Simulation summary

| compound | symmetry | method | net magnetic moment [μB per atom] |
|---|---|---|---|
| Am2AtBr3 | #186 | r2SCAN+rVV10 | 2.3 |
| Mn5Ta4Ti | #123 | DFT-r2SCAN | 0.0 |
| fergusonite-type NbEuO4 | - | DFT-r2SCAN | 1.0 |
| Al4Ir2Fe | #166 | DFT-r2SCAN | 0.3 |